formula, system, functional, remark, "calculated host band gap change from the same number of free electrons alone (jellium countercharge, no dopant atoms) [eV]", blue shift of the absorption edge of the undoped host at the same electron concentration in jellium [eV], electron optical mass in the jellium-doped pure host at equal carrier density [m0], "unscreened ħω_p (undoped host, same electron count, jellium background) [eV]"
β-Ga₂O₃ (C2/m) with substitutional Sn_Ga at a concentration of 1.6×10²¹ cm⁻³ (4.17% of Ga sites), "periodic supercell, dopant charge state q = 0, site next to 6 O, undoped r2SCAN cell parameters, site point group m, SOC not included", DFT (r2SCAN), the same calculation in HSE06 missed its lab check, -0.020, 1.356, 0.483, 2.13